Calculated properties

formula & case & theory & remark & result \\
\hline
amorphous SiO$_2$ film surface with an areal OH density of 4.1/nm² & reaction O-H* + Ir(acac)3 → O-Ir(acac)2* + Hacac (Ir(acac)3 = tris(acetylacetonato)iridium) at a full inhibitor layer of (dimethylamino)trimethylsilane (bound by SiMe3(NMe2) + H* → SiC3H9* + C2H7N; 2.8 per nm²), simulation cell cross-section 1.45 nm² & HSE06-D3(BJ)//r2SCAN+rVV10 & not checked against measurements; crowded by its periodic images; from a constrained structure, not a true saddle; one patch of a glass that a learned potential made; the slab has a lower form & activation barrier (from the adsorbed state) 4.98 eV \\
otherwise hydrogen-terminated Ge(001) 2x1 surface & reaction NH3(g) → NH2* + H* (dissociative adsorption) at the two atoms of one dimer (bare Ge and bare Ge), periodic surface cell, 2.56 nm² & HSE06-D3(BJ)//r2SCAN+rVV10 & r2SCAN+rVV10 missed its lab check on barriers & activation barrier (from the adsorbed state) 1.32 eV; transition-state energy (relative to the separated reactants) 0.20 eV; reverse barrier 1.28 eV \\
Si(111), with one H on each top Si atom & etch step H2O2(g) → H2O (near the surface, with no covalent bond to it) + O (on its neighbour Si and the site's own Si), with the surface's Si-Si (the named bond) parted (the first reaction of H2O2 near the Si-Si back bond of (*Si)3SiF), 1.15 nm² cell & RPBE//r2SCAN+rVV10 & r2SCAN+rVV10 missed its lab check on barriers; another bond may react more easily & activation barrier (from the adsorbed state) 0.85 eV; transition-state energy (relative to the separated reactants) 0.95 eV; reverse barrier 4.85 eV; overall barrier (largest rise from any state to a later one) 0.95 eV \\
bare Si(001)-2×1 surface & reaction Si3H8(g) → SiH(SiH3)2* + H* (dissociative adsorption; SiH(SiH3)2 goes to the Ge atom and H to the Si atom) at neighbouring atoms of two dimers in one row (bare Si and bare Ge), periodic surface cell, 2.36 nm² & RPBE//r2SCAN+rVV10 & r2SCAN+rVV10 missed its lab check on barriers; a state with two lone dangling bonds may have a lower, spin-polarized form & activation barrier (from the adsorbed state) 0.36 eV; transition-state energy (relative to the separated reactants) 0.57 eV; reverse barrier 1.43 eV; overall barrier (largest rise from any state to a later one) 0.57 eV \\
β-Si3N4(0001) with 6.0 NH2 and 6.0 NH per nm² & reaction N-Hf(NEtMe)3* + N2H4 → N-Hf(NEtMe)2(NHNH2)* + HNEtMe (co-reactant's ligand exchange; following N-H* + Hf(NEtMe)4 → N-Hf(NEtMe)3* + HNEtMe; the grafted Hf is bonded to one NH and one NH2 of the surface), 1.50 nm² cell & RPBE//r2SCAN+rVV10 & r2SCAN+rVV10 missed its lab check on barriers; a higher saddle may lie on the way & activation barrier (from the adsorbed state) 1.30 eV; transition-state energy (relative to the separated reactants) 0.95 eV; reverse barrier (from the adsorbed products) 0.45 eV \\
amorphous Al$_2$O$_3$ film surface with an areal OH density of 7.2/nm² & reaction SiH3Cl → SiH3* + Cl*, simulation cell cross-section 1.11 nm² & r2SCAN+rVV10 & this method missed its lab check on barriers; a lower path may exist; includes a surface proton's move; one patch of a glass that a learned potential made; the slab has a lower form & activation barrier (from the adsorbed state) 1.24 eV \\
bare TiN(100) & reaction WCl5 → WCl4* + Cl*, 1.16 nm² cell & rev-vdW-DF2//r2SCAN+rVV10 & r2SCAN+rVV10 missed its lab check on barriers; its electronic state is in doubt & activation barrier (from the adsorbed state) 0.92 eV; transition-state energy (relative to the separated reactants) -4.26 eV \\
Cu$_2$O(100) with 5.6 bridging OH/nm² (model of native copper oxide) & reaction O-H* + Hf(MeCp)2Me(OMe) → O-Hf(MeCp)2(OMe)* + CH4 (Hf(MeCp)2Me(OMe) = methoxo(methyl)bis(methylcyclopentadienyl)hafnium), simulation cell cross-section 1.43 nm² & optB88-vdW//r2SCAN+rVV10 & r2SCAN+rVV10 missed its lab check on barriers & activation barrier (from the adsorbed state) 0.99 eV; transition-state energy (relative to the separated reactants) -0.25 eV \\
clean GaN(10-10) surface with one substitutional indium atom at the nearest like top-layer site not directly bonded to the reacting site & reaction NH3(g) → NH2* + H* (dissociative adsorption; NH2 goes to the Ga atom and H to the N atom) at two bonded surface atoms (bare Ga and bare N), periodic surface cell, 1.32 nm² & ωB97M-V//r2SCAN+rVV10 & r2SCAN+rVV10 missed its lab check on barriers; the adsorbed state is at another site & activation barrier (from the adsorbed state) 0.99 eV \\
clean InP(110) & reaction Ga(C2H5)3(g) → Ga(C2H5)2* + C2H5* (dissociative adsorption; Ga(C2H5)2 goes to the P atom and C2H5 to the In atom) at two top atoms that surface each other across a trough (bare In and bare P), 1.47 nm² cell & r2SCAN+rVV10 & this method missed its lab check on barriers & activation barrier (from the adsorbed state) 0.16 eV; transition-state energy (relative to the separated reactants) -1.40 eV; reverse barrier 0.05 eV \\
bare beta-Ga$_2$O$_3$(010) & ligand transfer O* + SiF4 → O-SiF3* + F*, which hands F to a top Ga atom (originally bonded to 3 O), 1.37 nm^2 surface supercell & rev-vdW-DF2//r2SCAN+rVV10 & not checked against measurements; a higher saddle may lie on the way; the saddle covers only a later part of the step; the surface is metastable, as it has a lower form & activation barrier (from the adsorbed state) 0.13 eV; transition-state energy (relative to the separated reactants) -1.46 eV \\
amorphous HfO2 with 6.7 OH per nm² & reaction OH* + iPrOH → OiPr* + H2O (iPrOH = isopropanol), 1.19 nm² cell & ωB97M-V//r2SCAN+rVV10 & r2SCAN+rVV10 missed its lab check on barriers; one patch of a glass that a learned potential made & activation barrier (from the adsorbed state) 0.72 eV; transition-state energy (relative to the separated reactants) -0.60 eV \\
4H-SiC(11-20) that is otherwise covered with H & reaction SiH3* → SiH2* + H* (decomposition of an adsorbed fragment; the group's H moves to a surface C atom that is bonded to its site) at two bonded surface atoms (Si-SiH3 and bare C), periodic surface cell, 1.07 nm² & r2SCAN+rVV10 & this method missed its lab check on barriers & activation barrier 1.19 eV; reverse barrier 1.75 eV \\